When Vac_Au^× in Au1 Cu1 Si2 Y2 [P-6m2, hexagonal] (24-atom simulation cell) is calculated with r²SCAN, the density of states N(E) averaged over approximately EF ± 0.4 eV is 0.378 states/eV per atom.

When the (010) surface of Mo2 N3 [Cm, monoclinic] (17.1 Å thick film) is calculated with MACE-MPA-0 (machine-learned potential), the surface energy σ is 1.59 J m-2.

We ran r²SCAN on a neutral La vacancy in LaRu2Ga3 [P6/mmm] (36-atom cell) and found that its mean outward displacement of first-shell atoms from the defect site is 0.002 Å and its maximum host-atom displacement is 0.102 Å.

When I_Te in merenskyite (palladium ditelluride) (doped with 5.56% iodine) is calculated with r²SCAN+SOC, the density of states N(E) averaged over approximately EF ± 0.4 eV is 0.481 states/eV per atom.